Mg₈Ga₁₆Si₈SbAs₃₁ (space group Cm), (201̄)-oriented surface | r2SCAN | surface energy: 0.70 J/m²
LaNi₄Sb₃O₁₂ (space group P1), (11̄2)-oriented surface | r2SCAN+U+rVV10 (remark: may be polar) | surface energy: 1.36 J/m²
Pb₂CdTeO₆ (space group P2₁/c), (112)-oriented surface | r2SCAN+rVV10 (remark: perhaps lowered by a distortion) | surface energy: 0.90 J/m²
CaLaGe₃ (space group Cmcm), (111)-oriented surface | r2SCAN | surface energy: 0.57 J/m²
tetraarsenic triselenide (space group Pnma), (001)-oriented surface | r2SCAN+rVV10 | surface energy: 0.21 J/m²
HfZr₂Mn₈Al (space group P3m1), (101̄1)-oriented surface | r2SCAN | surface energy: 1.92 J/m²
Rb2Ca2(SO4)3 (space group P213), (100) surface | r2SCAN | surface energy: 0.56 J/m²
CsUF6 (space group R-3), (01-12) surface | r2SCAN+rVV10 | surface energy: 0.21 J/m²